DFT results

We ran LDA on Rb2SrOsO6 [Fm-3m] and found that its extraordinary minus ordinary refractive index is 0.000.

When ZrNi6Si4 [P-6m2] is calculated with HSE06, the N(E) within ~0.4 eV of E$_{F}$ is 0.346 states/eV per atom.